When a sheet of HfSSe in P21/m (2 layers) is calculated with r2SCAN+D3(BJ), the ionization potential (IP) is 6.08 eV. We ran PBEsol+D4+SOC on a (100)-oriented tetragonal cesium strontium chloride surface in No. 127 (d_slab = 15.5 Å) and found that its ionization potential (IP) is 6.81 eV. We ran DFT (r2SCAN) on an iodine-on-astatine substitution (2-fold site) in a sheet of At3La (1-in-24 replacement) and found that its ionization potential (IP) is 5.78 eV. When a (010)-oriented orthorhombic strontium metasilicate surface in No. 33 (d_slab = 11.3 Å) is calculated with HLE17, the ionization potential (IP) is 6.88 eV. We ran EV93 on a (101)-oriented tetragonal AuGaSe2 surface in No. 84 (d_slab = 8.8 Å) and found that its ionization potential (IP) is 5.56 eV. When a sheet of TiS2I2 in P-1 (2 layers) is calculated with r2SCAN+D3(BJ), the ionization potential (IP) is 6.08 eV. When a sheet of ZrSn2PtSe8 in C2 (1 layer) is calculated with DFT-LDA, the ionization potential (IP) is 6.01 eV. When a (100)-oriented orthorhombic ordered Mg0.5Cd0.5Te surface in No. 31 (d_slab = 11.4 Å) is calculated with optB88-vdW, the ionization potential (IP) is 5.73 eV. When a two-dimensional structure of monoclinic Sb5ScSe3Te6 in No. 8 (N = 2 layers) is calculated with DFT (r2SCAN) (remark: doubtful), the ionization potential (IP) is 5.17 eV. We ran DFT (PBEsol) on a (110)-oriented monoclinic BBiS4Sr surface in No. 12 (d_slab = 11.2 Å) and found that its ionization potential (IP) is 5.37 eV. We ran WC on a (100)-oriented tetragonal AgAsGa2Se2 surface in No. 119 (d_slab = 4.0 Å) and found that its ionization potential (IP) is 4.31 eV. We ran hybrid DFT (HSE06) on a (100)-oriented monoclinic AsHRb2Zn surface in No. 11 (d_slab = 13.4 Å) and found that its ionization potential (IP) is 2.62 eV. When the (101) surface of Ba3In2O4S2 in I4/mmm (8.4 Å film) is calculated with DFT (r2SCAN), the ionization potential (IP) is 4.71 eV. When a two-dimensional structure of rhombohedral At2FLa in No. 160 (N = 2 layers) is calculated with r2SCAN+D3(BJ) (remark: doubtful: the result may have an error that comes from the set-up or the analysis), the ionization potential (IP) is 6.00 eV. We ran DFT (PBEsol) on the (11-20) surface of MgPb2SSe2 in P3m1 (6.1 Å film) and found that its ionization potential (IP) is 4.66 eV. We ran r2SCAN+rVV10 on a two-dimensional structure of rhombohedral Bi2Se2Te in No. 160 (N = 2 layers) (remark: doubtful) and found that its ionization potential (IP) is 5.14 eV. We ran hybrid DFT (HSE06) on the (100) surface of In2GaAl2As5 in C2 (9.2 Å film) and found that its ionization potential (IP) is 4.91 eV. We ran HSE03 on a (010)-oriented monoclinic BGa4NP4 surface in No. 8 (d_slab = 5.4 Å) and found that its ionization potential (IP) is 5.76 eV. We ran DFT (PBEsol) on the (100) surface of Be2HgZn3S6 in C2 (16.7 Å film) and found that its ionization potential (IP) is 5.95 eV. We ran DFT (r2SCAN) on a (010)-oriented monoclinic Cu2GeHgS3Te surface in No. 8 (d_slab = 4.0 Å) and found that its ionization potential (IP) is 5.83 eV. We ran r2SCAN+rVV10+SOC on a (010)-oriented β-silver gallium oxide surface (d_slab = 10.6 Å) and found that its ionization potential (IP) is 6.01 eV. We ran DFT (r2SCAN) on a (010)-oriented monoclinic CuLaSe3Sr surface in No. 11 (d_slab = 10.3 Å) and found that its ionization potential (IP) is 4.87 eV. When the (110) surface of Cu2ZrS3 in C2/m (10.9 Å film) is calculated with DFT (r2SCAN), the ionization potential (IP) is 5.53 eV. When a (11-20)-oriented rhombohedral CaHgI2 surface in No. 166 (d_slab = 6.6 Å) is calculated with WC, the ionization potential (IP) is 4.57 eV. We ran hybrid DFT (HSE06) on a (11-20)-oriented rhombohedral ordered PbS0.25Se0.5Te0.25 surface in No. 160 (d_slab = 8.7 Å) and found that its ionization potential (IP) is 5.02 eV. We ran r2SCAN+D3(BJ)-ATM on the (100) surface of ZnInNO in Pca21 (5.9 Å film) and found that its ionization potential (IP) is 5.19 eV. We ran hybrid DFT (HSE06) on a (11-20)-oriented film of nickel trifluoride (thickness ~10 Å, H replacing the outermost F atoms) and found that its ionization potential (IP) is 8.08 eV. When a (11-20)-oriented rhombohedral F6KRh surface in No. 148 (d_slab = 3.7 Å) is calculated with DFT (r2SCAN), the ionization potential (IP) is 8.00 eV. When a (11-20)-oriented rhombohedral magnesium hexafluorostannate surface in No. 148 (d_slab = 8.0 Å) is calculated with DFT (r2SCAN), the ionization potential (IP) is 9.93 eV. We ran N12-SX on a (101)-oriented tetragonal CdFrP surface in No. 129 (d_slab = 8.0 Å) and found that its ionization potential (IP) is 3.55 eV. When a (100)-oriented monoclinic ordered Cd0.8Hg0.2O surface in No. 12 (d_slab = 14.4 Å) is calculated with DFT (r2SCAN), the ionization potential (IP) is 4.73 eV. When a (010)-oriented monoclinic BiScSe3 surface in No. 11 (d_slab = 3.9 Å) is calculated with hybrid DFT (HSE06), the ionization potential (IP) is 6.30 eV.